The (110) surface of Sr2Sc2O5 (Cmce) was studied in r²SCAN (remark: perhaps lowered by a distortion), where its surface formation energy equals 0.87 J/m2.

Within HSE06, intrinsic part, bands filled at 300 K, WNiB2 (Pnma, No. 62) is found to have a spin Hall conductivity (HSE06) of -885 ħ/e S/cm and a HSE06 spin Hall conductivity with spin polarization parallel to the spin current of 153 ħ/e S/cm.

The (100) surface of Zn2GeSe4 (I-42m) was studied in r²SCAN, where its surface formation energy equals 0.38 J/m2.

Mg2MnF6 (P-31m, No. 162) was studied in Boltzmann equation in r²SCAN+U (remark: without scattering by spins), where its ratio of the largest to the smallest principal lattice thermal conductivity at room temperature in r2SCAN with a Hubbard U correction equals 1.28, its lattice thermal conductivity along the least conductive direction at room temperature (r2SCAN+U) equals 6.84 W/m·K and its Tr(κph)/3 at room temperature from the phonon Boltzmann equation at the r2SCAN+U level equals 8.13 W/m·K.

Ti6N (P-31m, No. 162) was studied in r²SCAN, from the Fermi surface, where its mean plasma energy ħω_p equals 2.25 eV.

stannite Cu2ZnGeS4 (I-42m) was studied in TASK, where its theoretical difference between the minimum direct gap and the fundamental gap with the TASK functional equals 0.00 eV.

SrAl4O7 (C2/c) was studied in DD-r²SCANH with spin-orbit coupling, where its smallest vertical gap relative to the band gap Eg, both from DD-r2SCANH equals 0.00 eV.

Nd3MnBi5 (P6_3/mcm, No. 193) was studied in r²SCAN+rVV10, where its second-highest principal plasma energy divided by the highest equals 0.46, its flat-surface absorptance averaged over the solar spectrum equals 44 %, its daylight transmittance at a film thickness of 200 nm equals 0.00 %, its −Re(ε)/Im(ε) at a wavelength of 555 nm equals 0.00, its 555 nm reflectivity equals 54 % and its polarization-dependent reflectance difference (555 nm) equals 1 points.

Within r²SCAN+rVV10, Na2Zr(OH)6 (R3, No. 146) is found to have an atomic volume of 9.3 Å^3/atom.

Within r²SCAN, the (10-1) facet of Hg2Mo2O7 (P-1, No. 2) is found to have a VBM depth below vacuum of 7.55 eV.

Mg2ScCr3S8 (R-3m, No. 166) (temperature: 300) was studied in GGA-PBEsol (remark: without scattering by spins), where its largest principal value of the PBEsol BTE lattice thermal conductivity tensor at room temperature equals 11.81 W/m·K, its average lattice thermal conductivity of the isotopically pure crystal at room temperature (BTE, PBEsol) equals 11.75 W/m·K, its κL along a at room temperature (PBEsol, phonon BTE) equals 11.57 W/m·K, its BTE-calculated LTC parallel to the b axis at room temperature using the PBEsol functional equals 11.57 W/m·K and its κL along the c axis at room temperature from the phonon BTE with PBEsol equals 11.81 W/m·K.

Within r²SCAN, the (013) surface of Hf3As2 (Pnma) is found to have an electron work function of 3.74 eV.

Within r²SCAN, rock-salt indium(III) arsenide is found to have a phonon-limited resistivity at room temperature along the most conductive direction (r2SCAN, with any spin-orbit correction) of 33.95 μΩ cm.

MnPd4Au3 (I4/mmm, No. 139) was studied in r²SCAN, where its ρ equals 14.04 g/cc, its E_compound − E_competing phases equals 6 meV per atom, its energy of cohesion equals 4.00 eV per atom and its total density of states (TDOS) at EF equals 0.37 per eV per atom.

Zr3GeO (Cmcm, No. 63) was studied in r²SCAN, where its minimum optical phonon frequency at q = 0 equals 109 cm^-1 and its highest zone-centre vibrational wavenumber excluding the longitudinal-optical (LO) shift equals 438 cm^-1.

Within r²SCAN, SrAu5Zn (I-4m2, No. 119) is found to have a ρ of 13.74 g/cc, an E_compound − E_competing phases of 16 meV per atom, an energy of cohesion of 3.36 eV per atom and a total density of states (TDOS) at EF of 0.32 per eV per atom.

Within HSE, MnTaO4 (P-1) is found to have a HSE06 maximum zone-center phonon frequency without the non-analytical term correction of 833 cm^-1, a HSE06 IIR of the most intense line of 1150 km/mol per formula unit, a ΣI_IR/V (all modes, HSE06) of 117.61 km/mol per Å³ and a relative contribution of the most intense peak to the total infrared intensity at the HSE06 level of 15 %.

tungsten digermanide (WGe2) (I4/mmm, No. 139) (start: PBEsol) was studied in G0W0@PBEsol, where its electron lifetime at 2 eV (G0W0 on PBEsol) equals 13.7 fs, its electron IMFP at 2 eV from PBEsol-based G0W0 equals 7.7 nm, its hole lifetime at 2 eV (G0W0 on PBEsol) equals 15.2 fs, its hole λ_inel (2 eV, G₀W₀ on PBEsol) equals 5.7 nm and its electron IMFP at 5 eV from PBEsol-based G0W0 equals 2.3 nm.

Within r²SCAN+rVV10, Cu3TaTeS3 (R3m, No. 160) is found to have a shear modulus of 29 GPa and an E-modulus of 71 GPa.

RbPd3O6 (C2/m, No. 12) was studied in r²SCAN, where its theoretical Kane energy EP of the lowest direct interband transition equals 0.00 eV.

Within r²SCAN, Ca3Zr2O7 (Cmc2_1, No. 36) is found to have a lattice contribution to the thermal conductivity along a at room temperature (Boltzmann transport, r2SCAN functional) of 3.25 W/m·K, a BTE-calculated b-direction phonon thermal conductivity κph at room temperature in r2SCAN of 3.82 W/m·K, a phonon thermal conductivity along the c axis at room temperature from r2SCAN Boltzmann transport calculations of 3.65 W/m·K, a Λ50 at room temperature (phonon BTE, r2SCAN) of 34.3 nm, a mean κ_lat at room temperature with no phonon–isotope scattering (r2SCAN phonon BTE) of 3.58 W/m·K and a four-phonon scattering rate of heat-carrying phonons normalized to their total rate at room temperature (Boltzmann equation, r2SCAN functional) of 10.9 %.

Ti4ON (Fdd2, No. 43) was studied in r²SCAN, where its atomic volume equals 12.2 Å^3/atom.

The (001) facet of BaSrZr2O6 (Cmmm, No. 65) was studied in r²SCAN, where its surface formation energy equals 1.16 J/m2.

FeVSbO6 (P4_2nm, No. 102) was studied in r²SCAN, with HSE06's ε∞, where its static dielectric constant κ equals 48.3.